According to r2SCAN meta-GGA, dissolved Ru in MoP (P-6m2) (rich limits set by the pure elements or spontaneous vacancies, ignoring other compounds) (remark: not checked against measurements) has an activation energy for interstitial diffusion at equilibrium under Mo-rich conditions, referenced to the most stable site of 6.19 eV and an activation energy for interstitial diffusion at equilibrium under P-rich conditions, referenced to the most stable site of 7.60 eV.
At the r2SCAN meta-GGA level, titanium impurity atoms dissolved in tantalum mononitride (No. 187) (chemical potentials bounded by the elemental phases or spontaneous vacancy formation, competing compounds not considered) (remark: not checked against measurements; this route is in doubt) shows an activation energy for interstitial diffusion at equilibrium under Ta-rich conditions, referenced to the most stable site of 14.12 eV and an activation energy for interstitial diffusion at equilibrium under N-rich conditions, referenced to the most stable site of 16.78 eV.
At the RPBE on r²SCAN geometries level, dissolved W in CoSi2 (Fm-3m) (rich limits set by the pure elements or spontaneous vacancies, ignoring other compounds) (remark: not checked against measurements) shows an activation energy for interstitial diffusion at equilibrium under Co-rich conditions, referenced to the most stable site of 3.42 eV and an activation energy for interstitial diffusion at equilibrium under Si-rich conditions, referenced to the most stable site of 2.92 eV.
At the PBEsol on r²SCAN geometries level, tungsten impurity atoms dissolved in tantalum disilicide (No. 180) (chemical potentials bounded by the elemental phases or spontaneous vacancy formation, competing compounds not considered) (remark: not checked against measurements) shows an activation energy for interstitial diffusion at equilibrium under Ta-rich conditions, referenced to the most stable site of 6.15 eV and an activation energy for interstitial diffusion at equilibrium under Si-rich conditions, referenced to the most stable site of 7.90 eV.
According to PBEsol on r²SCAN geometries, molybdenum impurity atoms dissolved in tungsten monocarbide (No. 187) (chemical potentials bounded by the elemental phases or spontaneous vacancy formation, competing compounds not considered) (remark: not checked against measurements) has an activation energy for interstitial diffusion at equilibrium under W-rich conditions, referenced to the most stable site of 13.39 eV and an activation energy for interstitial diffusion at equilibrium under C-rich conditions, referenced to the most stable site of 13.88 eV.
According to RPBE on r²SCAN geometries, manganese impurity atoms dissolved in nickel monosilicide (No. 62) (chemical potentials bounded by the elemental phases or spontaneous vacancy formation, competing compounds not considered) (remark: not checked against measurements) has an activation energy for interstitial diffusion at equilibrium under Ni-rich conditions, referenced to the most stable site of 3.21 eV and an activation energy for interstitial diffusion at equilibrium under Si-rich conditions, referenced to the most stable site of 3.88 eV.
According to RPBE on r²SCAN geometries, zinc impurity atoms dissolved in hafnium mononitride (No. 225) (chemical potentials bounded by the elemental phases or spontaneous vacancy formation, competing compounds not considered) (remark: not checked against measurements) has an activation energy for interstitial diffusion at equilibrium under Hf-rich conditions, referenced to the most stable site of 7.93 eV and an activation energy for interstitial diffusion at equilibrium under N-rich conditions, referenced to the most stable site of 8.69 eV.
According to RPBE on r²SCAN geometries, dissolved Zn in WN (Pm-3m) (rich limits set by the pure elements or spontaneous vacancies, ignoring other compounds) (remark: not checked against measurements) has an activation energy for interstitial diffusion at equilibrium under W-rich conditions, referenced to the most stable site of 4.82 eV and an activation energy for interstitial diffusion at equilibrium under N-rich conditions, referenced to the most stable site of 4.82 eV.